First-principles data

Calculations on the (11-20) surface of SrZnBiH (space group P3m1) (6.7 Å film) with HSE12 yield a theoretical lowest direct band-gap energy E_dir of 2.052 eV.
Calculations on Hf2VN3 (space group P-3m1) with PBEsol (remark: doubtful) yield a heat of formation of -1.60 eV atom⁻¹.
Calculations on the CrRu2Zn (110) surface (space group P4/mmm) (8.1-Å-thick slab) with LDA yield a D(E) averaged from about 0.2 eV below to about 0.2 eV above EF of 0.973 states/eV per atom.
Calculations on a (0001) film of Co2Si3 (about 9 Å thick) with PBEsol yield a D(E) averaged from about 0.2 eV below to about 0.2 eV above EF of 0.693 states/eV per atom.